compound & case & theory & remark & segregation energy from substitutional solution in bulk molybdenum (negative when the solute is bound) [eV] \\
\hline
Nb at the Mo Σ3 (111) symmetric tilt GB with [1$\bar{1}$0] tilt axis (bcc) & solute on the Mo site 3.8 Å away from the interface plane, boundary area of 0.69 nm² per solute atom & r2SCAN & this method missed its lab check & 0.10 \\